Task: estimate the DFT-HSE06 result for N substituting for C in YRhBC (P4/nmm) (1 in 8).
Answer: ΔE_sub -3.05 eV

Task: estimate the PET-OMat-S (machine-learned potential) result for Sb replacing Se (Sb_Se) (site 2 of 3) in Zn6S2Se3Te (Cm, no. 8) (1 in 9).
Answer: ΔE_sub 2.21 eV